1. Ta6MnCoC8 in C2/m: MACE-MPA-0 (machine-learned potential) formation energy -0.27 eV per atom
2. Ge5Si9 in R3m: GGA-PBE lattice parameter along the a axis 3.932 Å, c 67.40 Å, mass density 3.401 g/cm³, mean distance to the closest neighbouring atom 2.395 Å, smallest first-neighbour distance of silicon 2.365 Å, maximum first-shell Si–neighbour separation r_max 2.428 Å
3. K4AgInH8 in Cmmm: PET-OMAD-S (machine-learned potential) Voigt–Reuss–Hill shear modulus 5.31 GPa, VRH-averaged elastic modulus E 13.85 GPa, polycrystalline Poisson's ratio ν (Hill average) 0.303, longitudinal wave velocity of the polycrystalline aggregate 2.791 km/s, polycrystalline transverse sound velocity 1.483 km/s, elastic Debye temperature θ_D 184.9 K
4. 1T-HfS2 in P-3m1: PBE+D3(BJ) mean atomic volume 21.6 A^3/atom
5. In2AlGaO6 in R3: GGA-PBEsol mean atomic volume 10.9 A^3/atom
6. SrSnS3 in Pnma, +1.5% axial strain in the [100] direction: HSEsol computed energy band gap 1.52 eV
7. Ga3Al2PAs4 in R3m, +2% uniaxial strain along [0001]: GGA-PBE mean strain normal to the load axis -0.341 %
8. Pt3Pd5 in Cmm2, (001)-plane biaxial strain: -1%: GGA-PBE computed energy band gap 0.00 eV